- YLa$_2$SbAs [Pmc2$_1$, no. 26]: PET-MAD-S 1.6 (machine-learned potential) B$_0$ 59 GPa
- Fe$_5$S$_6$ [P-31c, no. 163]: PET-OMat-S (machine-learned potential) B$_0$ 97 GPa
- Pd$_4$V$_3$Ta [Pmm2, no. 25]: PET-OMat-S (machine-learned potential) B$_0$ 183 GPa
- Cd5ZnS5Te [P3m1]: r2SCAN meta-GGA B$_0$ 58 GPa
- Ag$_5$Si [P-62m, no. 189]: MACE-MPA-0 (machine-learned potential) B$_0$ 82 GPa
- PbSrCu$_2$Lu$_2$Se$_6$ [Amm2, no. 38]: DFT (PBEsol) B$_0$ 56 GPa
- BaPd2Si2 [P4/nmm]: r2SCAN meta-GGA B$_0$ 44 GPa
- In$_3$Al$_3$Sb$_4$As$_2$ [P3m1, no. 156]: PET-OMat-S (machine-learned potential) B$_0$ 45 GPa